formula; space group; system; functional; remark; result
gaseous SiHF; -; name: fluorosilylene; ωB97X-D3(BJ); -; zero-point energy 0.232 eV
reaction Rh(EtCp)(chd)(g) + 13 NH3(g) → Rh(s) + 13 HCN(g) + 43/2 H2(g); -; chd: 1,3-cyclohexadiene; ωB97M-V with measured sublimation enthalpies; this method missed its lab check; reaction enthalpy at 298 K 23.43 eV
amorphous Ga2O3 (a-Ga2O3); -; "O atom (bonded to 4 Ga; 2.91 Å from the defect) at interstitial H (charge +1; as a hydroxyl; nearest metals Ga at 2.3 Å, Ga at 2.6 Å, Ga at 2.7 Å, Ga at 2.8 Å and Ga at 2.9 Å)"; LAK on r²SCAN geometries; "such values missed their lab check; a learned potential made the glass; includes a lasting rearrangement of the glass"; quadrupole coupling C_Q of ¹⁷O 1.90 MHz
reaction Mo(N(CH3)2)4(g) + 2 Si2H6(g) → Mo(s) + 4 SiH3N(CH3)2(g); -; -; rev-vdW-DF2; this method missed its lab check, putting depositions too far uphill; "electronic reaction energy -2.94 eV; reaction free energy with each gas at 1 bar (200 °C) -3.64 eV; reaction free energy with each gas at 1 bar (300 °C) -3.80 eV; reaction free energy with each gas at 1 bar (400 °C) -3.95 eV"
amorphous phase of InGaZnO4 (3 K/ps quench); -; "O atom (bonded to 1 In, 2 Ga and 1 Zn; to 1 In, 1 Ga and 1 Zn without the defect; 3.43 Å from the defect) at an O vacancy (charge +2; the missing O was bonded to 3 In; nearest metals In at 2.2 Å, In at 2.3 Å, In at 2.4 Å, Zn at 2.8 Å and Ga at 3.4 Å)"; LAK on r²SCAN geometries; "such values missed their lab check; a learned potential made the glass; includes a lasting rearrangement of the glass"; quadrupole coupling C_Q of ¹⁷O 2.96 MHz
short-circuited LaNiO3(001)/Hf0.5Zr0.5O2(001)/LaNiO3(001) capacitor with a polar Pca2_1 film and NiO2-terminated electrodes; -; 8 cation planes thick, ordered alloy, cubic perovskite LaNiO3 strained to fit the film, abrupt single-domain model, polarization counted from cubic fluorite, planes counted from the interface that the polarization points away from; r²SCAN+rVV10; "not checked against measurements; the electrode is strained by up to 6.2%; an electrode reconstructed"; "mean cation Bader charge in cation plane 7 2.68 e; mean cation Bader charge in cation plane 8 2.66 e"
C6H6 adsorbed on the Si-terminated (112) surface of tetragonal WSi2; -; -; rev-vdW-DF2; -; "shortest bond from adsorbate C to surface Si 2.01 Å; longest C-C bond length within the adsorbate 1.49 Å"
reaction of the OH⁻ ion with SiH(GeH3)2-H (a cluster model of SiGe) in water that breaks the Si-H bond; -; microsolvated by 3 extra waters, 1 mol/L etchant, associative route; r²SCAN-D4/SMD//B3LYP-D4; this method missed its lab check; "Gibbs energy barrier at 25 °C (largest rise from the reactants or any minimum reached first) 67.6 kJ/mol; log10 of the Eyring rate per bond in s⁻¹ (25 °C, 1 mol/L of etchant) 1.0"
gaseous TiBr4; -; name: titanium tetrabromide; CCSD(T)//ωB97X-D3(BJ); -; vertical ionization energy 10.61 eV
methylated amorphous SiO2 with 2.8 Si-CH3/nm² and 1.4 OH/nm² (model of SiOCH); -; full inhibitor layer of 1,2,4-triazole (bound by triazole + OH* → C2H2N3* + H2O), 1.45 nm² supercell, coverage of 0.7 molecules/nm²; r²SCAN+rVV10; "another form might fill its gaps; one patch of a glass that a learned potential made; the slab may have a lower form; this layer may not form"; "highest occupied level of the slab (relative to vacuum) -7.13 eV; lowest unoccupied level of the slab (relative to vacuum) -1.61 eV"
TiN(001)/a-Al2O3/TiN(001) stack; -; "O atom (bonded to 3 Al at 1.75 to 1.90 Å; 5.4 Å into the amorphous Al2O3 from the electrode's outer plane) in a stack"; DFT-r2SCAN; "one small model of the interface; the stack has a lower, rebuilt form"; Bader charge of O (ground state) -1.73 e
silicon and tin co-doped HfO2, monoclinic P21/c polymorph, 3.12% and 3.12% of cation sites respectively; -; 0 GPa, Hf30SiSnO64 quasirandom supercell, single configuration; r²SCAN+rVV10; -; "mean Bader charge of Si 3.28 e; mean Bader charge of Hf 2.72 e; mean Bader charge of Sn 2.61 e; mean Bader charge of O -1.37 e"
antipolar Pbca-HfO2 with 12.5% of the host cations replaced by lanthanum and 6.25% by tungsten; -; 0 GPa, Hf26La4W2O64 quasirandom supercell, single configuration; HSE06 on r²SCAN+rVV10 geometries; not checked against measurements; energy relative to the polar Pca21 phase 7.6 meV per formula unit
otherwise clean Si(001)-(2×1) with one subsurface Sb atom directly below the reaction site; -; reaction H* + H* → H2(g) (recombinative desorption) at the two atoms of one dimer (Si-H and Si-H), 2.36 nm² supercell; transition-state theory on HSE06-D3(BJ)//r²SCAN+rVV10; "r2SCAN+rVV10 missed its lab check on barriers; a lower path may exist"; "log10 of the rate constant of crossing the barrier in s⁻¹ (400 °C) -5.3; log10 of the rate constant of crossing the barrier in s⁻¹ (600 °C) -1.0; log10 of the rate constant of crossing the barrier in s⁻¹ (800 °C) 1.7; log10 of the rate constant of crossing the barrier in s⁻¹ (1000 °C) 3.6"
polar orthorhombic (Pca21) HfO2 with La on 6.25% of the cation sites and compensating vacancies on 1.56% of the O sites; -; stress-free, one quasi-random Hf30La2O63 cell, uniform polarization reversal with the polar and spacer layers swapping roles; r²SCAN+rVV10; "not checked against measurements; another path to the same state is lower"; switching barrier 83.0 meV per formula unit
ZrO2:Y (Pca2₁, 6.25% cation-site substitution, 1.56% of O sites vacant for charge balance); -; film orientation (111), biaxial strain -3%, one Zr30Y2O63 SQS, switching path: uniform, polar ↔ spacer layer swap; r²SCAN+rVV10; not checked against measurements; "switching barrier 28.5 meV per formula unit; energy of the reversed state relative to the start, with the dopants left in place 20.1 meV per formula unit; spontaneous polarization (half the charge switched along c) 53.0 μC/cm²; spontaneous polarization (normal to the film) 32.0 μC/cm²"
substitutional Cl on the Ni site at the Σ3 (112)[1-10] symmetric tilt grain boundary of CsCl-type NiAl; -; areal solute density 1/0.80 nm⁻²; DFT-r2SCAN; not checked against measurements; "Rice-Wang change in the work of separation per solute atom (negative if embrittling) (solute at its most stable site on either fracture surface) -5.42 eV; change in the work of separation per area (solute at its most stable site on either fracture surface) -1.08 J/m²; free-surface segregation energy from a substitutional site in bulk NiAl (negative if bound) (solute at its most stable site on either fracture surface) -6.04 eV"
non-crystalline Si3N4; -; one He atom, guest at the saddle point in one glass model's migration bottleneck, inside a ring with 4 Si and 4 N members, centred 1.39 Å from the nearest atom before gas insertion, tightest contact He to N 2.04 Å; r²SCAN+rVV10; a learned potential made the glass; "Bader charge of He -0.06 e; largest displacement of an atom of the glass 0.65 Å; strain energy of the glass 0.58 eV"
neutral He atom interacting with a neutral Al atom in vacuum; -; spin-polarized (unrestricted), lowest state found; scalar-relativistic r²SCAN; -; "net number of unpaired spins (0.6 Å apart) 1; net number of unpaired spins (0.7 Å apart) 1; net number of unpaired spins (0.8 Å apart) 1; net number of unpaired spins (0.9 Å apart) 1; net number of unpaired spins (1 Å apart) 1; net number of unpaired spins (1.1 Å apart) 1"
Cu3Al; Pmmn; jump of one host Cu atom into a neighboring Cu vacancy, 2.57 Å jump with fractional vector -0.5, -0.25, 0.17, from the 2b Cu site to the 4e Cu site, with the a axis shorter than b; r²SCAN + a wind-force scattering model; this method missed its lab check; "electron-wind coefficient K, the wind's effective charge times the resistivity (negative if pushed along the electron flow) (current along the jump) -69 μΩ cm; electron-wind coefficient K, the wind's effective charge times the resistivity (negative if pushed along the electron flow) (current along a) -92 μΩ cm; electron-wind coefficient K, the wind's effective charge times the resistivity (negative if pushed along the electron flow) (current along b) -20 μΩ cm"
W in place of one Ti atom in the top plane of the Si/Ti-terminated C54-TiSi2(131) surface; -; lattice parameters a < b < c; rev-vdW-DF2; this method missed its lab check on pure metals; "substitution energy (W taken from solid W, Ti returned to solid Ti) 1.24 eV; segregation energy (from the like site 4.6 Å deep, negative if this site is favored) 0.61 eV"
gas-phase reaction Cr(dmap)3 → Cr(dmap)2 + dmap; -; dmap: 1-dimethylamino-2-propoxo; PBE0-D3(BJ); -; "Cr-O distance to the leaving ligand in the reactant 1.921 Å; Cr-N distance to the leaving ligand in the reactant 2.346 Å; total Wiberg-Mayer bond order to the leaving ligand 0.74; Bader charge on the leaving ligand in the reactant -0.65 e; electronic dissociation energy to unrelaxed fragments 474 kJ/mol"
gaseous SrCl2; -; name: strontium dichloride; binary-encounter-Bethe (BEB) theory on Hartree-Fock orbitals with an ωB97M-V threshold; not checked against measurements; "peak total electron-impact ionization cross section 11.1 Å²; electron energy at the peak of the ionization cross section 58 eV"
an adatom of Ge on free-standing monolayer GeSe (puckered); -; -; dielectric-dependent range-separated hybrid r²SCAN; such values missed their lab check; "transition level above valence band (+2/+1) 0.39 eV; transition level below conduction band (+2/+1) 2.27 eV; transition level relative to the vacuum level (+2/+1) -5.13 eV"